Calculated properties

Q: What does r²SCAN on r²SCAN+rVV10 geometries give for a surface Hf atom (bonded to 5 O, and to 2 F of the adsorbate; 0.9 Å below the adsorbate-free surface's top heavy atom) beside intact adsorbed MoF6 on clean (001) face of HfO$_2$ in the monoclinic phase (coverage 0.95 × 10¹⁴ cm⁻²) (remark: the surface is metastable, as it has a lower form; partly dissociated, with a bond stretched by over 18%; at best metastable, as a reacted form is lower; a bond of the surface opens)?
A: The atoms-in-molecules (AIM) charge on Hf in the ground state is 2.65 e and the final-state partial charge on Hf from Bader analysis, including the charge of the core hole is 2.81 e.